DFT results

r²SCAN gives Sr2Fe4CP3 (Amm2) a states at the Fermi level of 0.32 per eV per atom.
r2SCAN+rVV10 predicts that Ba2N2S (C2/c) has a volume of 24.2 Å³/atom.
r2SCAN+U shifted to the HSE06 gap gives K2Mn2CrO6 (C2) a refractive index at long wavelengths of 2.03, an electronic permittivity of 4.12, a refractive index at 589 nm of 2.11, a birefringence at long wavelengths of 0.291, a birefringence at 589 nm of 0.352 and an onset of direct absorption at 1 per μm of 3.04 eV.
r2SCAN+rVV10 predicts that La6IrPt2Br3 (C2/m) has a states at the Fermi level of 0.71 per eV per atom.